DFT results

Formula  Symmetry  System  Functional  Remark  Compression modulus [GPa]
Hf4AuGeC2  #187  -  PET-OMat-S (machine-learned potential)  -  151
ZrBi2Sb  #36  -  GGA-PBEsol  -  74
LuMn6Se8  #225  -  r²SCAN  not the ground state  45
Nb3Ga4  Immm  -  PET-MAD-S 1.6 (machine-learned potential)  -  144
BaPb2Te3  #164  -  PET-OMAD-S (machine-learned potential)  -  37
NbW4Cr5  P4/mmm  -  GGA-PBEsol  -  284
Ag8Co  I4/mmm  -  EAM (force field)  not the ground state  112
PbCd4S3Se2  #12  -  PET-OMAD-S (machine-learned potential)  -  66
Sn5GeSi4  #8  -  MACE-MPA-0 (machine-learned potential)  -  60
Al5GaN5As  #1  -  PET-OMAD-S+D3(BJ) (machine-learned potential)  -  166
MgPdAu6  #139  -  EAM (force field)  -  146
Hg3Mg3SSe5  P3m1  -  PET-MAD-S 1.6 (machine-learned potential)  -  48
Nb3WCo2Ge3  Amm2  -  SevenNet-l3i5 (machine-learned potential)  -  198
W3Sn  #223  -  r²SCAN  -  261
RbGeCl3 (rubidium germanium chloride)  #148  -  GGA-PBEsol  -  8
Fe2Ir4GaAl  #123  -  r2SCAN+rVV10  -  257
Cs2PtBr6 (cesium hexabromoplatinate)  #225  lattice parameters set to Cs2NpBr6 values  MACE-MPA-0 (machine-learned potential)  -  6
LaVO3 (lanthanum vanadite)  #74  -  GGA-PBEsol  -  189
TiNiAl6  #5  -  MACE-MPA-0 (machine-learned potential)  -  118
Ru2CoNiAl4  P4mm  -  HSE  -  198
Cu3Ga  #221  -  HISS  -  128
Ba4MgIn3  #166  -  PET-OMat-S (machine-learned potential)  -  22
Cu9Zn2Ge  P4/mmm  -  HSE  -  121
Co2AlGa2  #164  lattice parameters set to Co2AlSi2 values  HSE  -  248
Cu4NiSn  #5  -  MACE-MPA-0 (machine-learned potential)  -  126
TaPt5  #12  -  GGA-PBEsol  -  286
BaPbI  R-3m  -  r2SCAN+D3(BJ)  -  18
Cs3ClBr2  P-3m1  -  GGA-PBEsol  -  13
Ge2CdS2Te  #164  -  MACE-MPA-0 (machine-learned potential)  -  62
BaAl2HfO6  #148  -  r²SCAN  -  118
WMoIr2Ni4  #38  -  PET-OMat-S (machine-learned potential)  -  266
Ba2CN2Cl2  #12  -  GGA-PBEsol  -  40